Simulation summary

formula & space group & system & functional & electron work function [eV] \\
\hline
MnCo (110) & No. 221 & 9.9 Å thick film & GGA-PBEsol & 4.84 \\
TaMoN2 & P-3m1 & (10-10) surface, 10.0 Å film & GGA-PBE & 4.21 \\